Simulation summary

formula, system, functional, remark, length of the hop over the barrier [Å], largest net move of an atom of the glass in the hop over the barrier [Å], barrier of that single hop from its shallower side (at coarser settings) [eV], barrier of that single hop from its deeper side (at coarser settings) [eV]
amorphous SiN:H containing 20 at.% hydrogen (modeled as Si44N62H26), "one CH4 molecule, at one cell's bottleneck, in a ring of 9 Si and 9 N atoms, centred 1.72 Å from the nearest atom of the undisturbed glass, closest contact H to H 1.74 Å", r2SCAN+rVV10, the glass is a bond-switching model, 5.0, 0.9, 0.48, 2.12
SiO2 glass with six Si atoms per OH group (represented by Si36O75H6), "one Ar atom, at one cell's bottleneck, in a ring of 12 Si and 12 O atoms, centred 2.28 Å from the nearest atom of the undisturbed glass, closest contact Ar to O 2.77 Å", r2SCAN+rVV10, the glass is a bond-switching model, 3.8, 1.0, 0.07, 0.66
compacted SiO2 glass, "one CH4 molecule, at one cell's bottleneck, in a ring of 7 Si and 7 O atoms, centred 1.84 Å from the nearest atom of the undisturbed glass, closest contact H to O 1.99 Å", r2SCAN+rVV10, the glass is a bond-switching model, 5.0, 0.4, 2.25, 2.88
phosphosilicate glass with one P to eight Si (modelled as Si32P4O74), "one HF molecule, at one cell's bottleneck, in a ring of 8 Si, 1 P and 9 O atoms, centred 2.24 Å from the nearest atom of the undisturbed glass, closest contact H to O 1.51 Å", r2SCAN+rVV10, the glass is a bond-switching model, 5.3, 0.2, 0.34, 0.61
amorphous SiBCN with 8 at.% H (Si28B24N54C8H10 model), "one H2O molecule, at one cell's bottleneck, in a ring of 3 Si, 4 B, 1 C and 6 N atoms, centred 1.63 Å from the nearest atom of the undisturbed glass, closest contact H to N 1.64 Å", r2SCAN+rVV10, "the glass is a bond-switching model; for the intact gas, which may also react with the glass", 4.0, 0.7, 0.89, 1.38
borophosphosilicate glass with a 3:2:14 molar ratio of boron to phosphorus to silicon (model composition Si28B6P4O75), "one H2O molecule, at one cell's bottleneck, in a ring of 6 Si, 3 B, 1 P and 10 O atoms, centred 1.98 Å from the nearest atom of the undisturbed glass, closest contact H to O 1.77 Å", r2SCAN+rVV10, the glass is a bond-switching model, 3.4, 0.7, 0.47, 0.63
amorphous carbon-doped silicon oxide (SiCOH) with a methyl/Si molar ratio of two thirds (represented by Si27C18O45H54), "one Kr atom, at one cell's bottleneck, centred 1.68 Å from the nearest atom of the undisturbed glass, closest contact Kr to H 2.74 Å", r2SCAN+rVV10, the glass is a bond-switching model, 6.9, 2.2, 0.49, 0.62